Q: What does GGA-PBEsol give for rhombohedral K₂B₂ZrO₆ (#166) (remark: doubtful)?
A: The hole mass (harmonic mean over directions) is 1.717 m_e.

Task: estimate the LDA result for monoclinic Ge₄SSeTe₂ (#6) (remark: doubtful: the gap is so narrow that the bands may be inverted).
Answer: hole mass (harmonic mean over directions) 0.282 m_e

Q: What does r2SCAN+rVV10 give for monoclinic SnGeSeTe (#6)?
A: The hole mass (harmonic mean over directions) is 0.263 m_e.

Task: estimate the GGA-PBE result for Hf2SiGeO8 (Cmmm).
Answer: hole mass (harmonic mean over directions) 1.820 m_e, shear modulus (Hill average) 118.0 GPa, Young's modulus (Hill average) 300.4 GPa, highest zone-centre vibration of the computed cell 799.0 cm⁻¹, Poisson's ratio (Hill average) 0.273 and longitudinal speed of sound in a polycrystal 7.116 km/s

Q: What does r²SCAN give for triclinic Ag₂CdHgAs₂S₆ (#1)?
A: The hole mass (harmonic mean over directions) is 1.073 m_e and the energy of mixing from AgHgAsS3 and AgCdAsS3 in the Cc structure is 0.640 meV/atom.

Task: estimate the GGA-PBE result for orthorhombic Mg₂ZnSiO₅ (#67).
Answer: hole mass (harmonic mean over directions) 1.701 m_e

Task: estimate the GGA-PBE result for orthorhombic HfGeO₄ (#65).
Answer: hole mass (harmonic mean over directions) 1.728 m_e and highest zone-centre vibration of the computed cell 773.9 cm⁻¹

Q: What does LDA (VWN) give for trigonal ordered InSe₀.₅S₀.₅ (#164)?
A: The hole mass (harmonic mean over directions) is 0.118 m_e.

Q: What does GGA-PBEsol give for chalcopyrite CdSnP₂?
A: The hole mass (harmonic mean over directions) is 0.088 m_e.

Q: What does revPBE+D3(BJ) give for monoclinic Ga₃Al₃AsP₅ (#8)?
A: The hole mass (harmonic mean over directions) is 0.269 m_e.

Task: estimate the r2SCAN+D3(BJ) result for cubic ordered Na₀.₇₅Li₁.₂₅Se (#215).
Answer: hole mass (harmonic mean over directions) 0.749 m_e, shear modulus (Hill average) 15.73 GPa, Young's modulus (Hill average) 40.73 GPa, highest zone-centre vibration of the computed cell 385.7 cm⁻¹, Poisson's ratio (Hill average) 0.294 and longitudinal speed of sound in a polycrystal 4.373 km/s

Q: What does GGA-PBEsol give for monoclinic Mg₃Zn₂CdS₃Se₃ (#8)?
A: The hole mass (harmonic mean over directions) is 0.432 m_e and the energy of mixing from MgZnSSe and MgCdSSe in the R3m structure is -3.671 meV/atom.

Task: estimate the GGA-PBEsol result for BaSrTiSnO6 (F-43m) (remark: doubtful).
Answer: hole mass (harmonic mean over directions) 1.075 m_e

Q: What does r²SCAN give for SnGe2Si9 (Cm)?
A: The hole mass (harmonic mean over directions) is 0.181 m_e, the shear modulus (Hill average) is 61.37 GPa, the Young's modulus (Hill average) is 148.7 GPa, the highest zone-centre vibration of the computed cell is 484.5 cm⁻¹, the Poisson's ratio (Hill average) is 0.212 and the Vickers hardness (empirical estimate) is 9.267 GPa.

Q: What does GGA-PBE give for triclinic aluminum indium tungsten oxide (Al₅InWO₁₂) (#1) (remark: doubtful)?
A: The hole mass (harmonic mean over directions) is 3.339 m_e.

Q: What does RPBE+D3 give for Mg3ZnCd2Te6 (P31m)?
A: The hole mass (harmonic mean over directions) is 0.317 m_e.

Task: estimate the GGA-PBE result for KBiO3 (R-3) (remark: doubtful).
Answer: hole mass (harmonic mean over directions) 4.425 m_e

Task: estimate the GLLB-SC result for W2MoS3Se3 (Cm).
Answer: hole mass (harmonic mean over directions) 0.776 m_e

Q: What does GGA-PBEsol give for triclinic ordered Al₁.₂₅In₀.₇₅O₃ (#1) (remark: doubtful)?
A: The hole mass (harmonic mean over directions) is 4.180 m_e.

Q: What does mBJ give for monoclinic aluminum indium gallium nitride (Al₁₀InGaN₁₂) (#12)?
A: The hole mass (harmonic mean over directions) is 0.781 m_e.

Task: estimate the GGA-PBEsol result for rhombohedral yttrium scandium gallium oxide (YScGa₂O₆) (#146) (remark: doubtful).
Answer: hole mass (harmonic mean over directions) 2.128 m_e

Task: estimate the PBEsol+D3(BJ) result for orthorhombic BiSbS₂I₂ (#26).
Answer: hole mass (harmonic mean over directions) 0.377 m_e

Q: What does r²SCAN give for monoclinic ordered In₀.₄Ga₀.₆As (#5)?
A: The hole mass (harmonic mean over directions) is 0.082 m_e.

Task: estimate the GGA-PBE result for monoclinic lead molybdenum tungsten oxide (Pb₄MoWO₁₀) (#8).
Answer: hole mass (harmonic mean over directions) 2.415 m_e and energy of mixing from Pb2MoO5 and Pb2WO5 in the C2/m structure 0.067 meV/atom